Simulation summary

Formula  Space group  Case  Functional  Remark  Result
Y4Ag4Se3STe4  Pm  -  PBEsol  -  energy of formation -1.08 eV/atom
intermetallic ScZrInGa  P4mm  -  PET-MAD-S 1.6 (machine-learned potential)  -  volume 20.3 Å³/atom
Ti3NbS8  P-3m1  -  r²SCAN+rVV10  doubtful: it includes the strain energy of another functional's geometry  energy of mixing from TiS2 and NbS2 in the P-3m1 structure 3.714 meV/atom
NaCuC$_{2}$ (sodium copper carbide)  P4/mmm  (110) surface plane, 7.9 Å thick layer  r²SCAN+rVV10  -  electron affinity 3.72 eV
YPo (001)  Fm$\bar{3}$m  15.6 Å thick layer  r²SCAN+rVV10  -  density of states within about 0.2 eV of the Fermi level 0.371 states/eV per atom
intermetallic Ag$_{2}$Cu$_{5}$Al$_{5}$  P3m1  neutral Cu on the Al site (site 5 of 5), 48-atom simulation cell  OFR2  -  density of states within about 0.4 eV of the Fermi level 0.318 states/eV per atom
Ni$_{5}$Ga$_{2}$Sb (nickel gallium antimonide)  I4/mmm  -  r²SCAN  -  volume 12.3 Å³/atom
MgNiSi (magnesium nickel silicide)  Pnma  (110) surface plane, 10.1 Å thick layer  r²SCAN+rVV10  -  work function 4.30 eV